DFT results

With r²SCAN, we obtain for CdHgZn3Te5 (R3m) a direction-averaged hole mass mh (harmonic mean) of 0.197 m_e.
With PET-OMat-S (machine-learned potential), we obtain for IrPtRh4Ni2Al8 (#44) a lowest Γ-point phonon frequency excluding acoustic modes (imaginary reported as negative) of 85.06 cm⁻¹.
Calculations on Sc2C2N4O (#15) with GGA-PBEsol (remark: doubtful) yield a direction-averaged hole mass mh (harmonic mean) of 1.642 m_e.
Calculations on Na2TiWN4 (#82) with r2SCAN+SOC (remark: doubtful) yield a direction-averaged hole mass mh (harmonic mean) of 1.716 m_e.
With r²SCAN, we obtain for HgSb2SeSCl2 (Cm) (-2% biaxial strain in the (100) plane) a V/N of 28.5 Å³/atom.
Calculations on Cs2LiFeCl6 (Fm-3m) with SevenNet-l3i5 (machine-learned potential) (remark: not the ground state) yield a polycrystalline longitudinal sound velocity of 3.364 km s⁻¹, a polycrystalline transverse sound velocity of 1.682 km s⁻¹ and a Debye temperature derived from elastic moduli of 186.8 K.
Calculations on Al3GaBP5 (#8) (-1% uniaxial strain along [001]) with r²SCAN yield a me* of 0.35 m_e.
With rVV10, we obtain for C5H5NSe3 (#2) (on the lattice of C5H5NTe3) (remark: without LO-TO splitting) a highest Γ-point phonon frequency of 3080 cm⁻¹.
With LDA+U, we obtain for MgVO2 (#12) (remark: doubtful: differences from other cells or methods may come from unequal k-meshes, smearings or other settings) a largest local magnetic moment (spin contribution) of 2.142 Bohr magnetons.
With Vashishta (force field), we obtain for coesite (SiO2) (+1% biaxial strain in the (100) plane) a strain energy Es of 0.631 meV per atom and an average in-plane normal stress (+ tensile, − compressive) of 0.834 GPa.
Calculations on AgCuO2 (#14) with GGA-PBEsol yield a theoretical band gap Eg of 0.00 eV.
Calculations on CdZn5Se4Te2 (P31m) with PBEsol0 yield a theoretical Eg (direct) of 2.335 eV.
With SevenNet-l3i5 (machine-learned potential), we obtain for Na3Tl3Ga2N6 (P-6) an incompressibility of 57 GPa.
Calculations on Sr3Tl (#123) with vdW-DF3-opt2 yield an average Fermi velocity of 3.136 10⁵ m/s.
Calculations on Cu2ZnGeS4 (#39) with GGA-PBEsol yield a V/N of 18.2 Å³/atom.
Calculations on ZrS2 (#186) (+0.5% biaxial strain in the (0001) plane) with r2SCAN+rVV10 yield a me* of 0.73 m_e.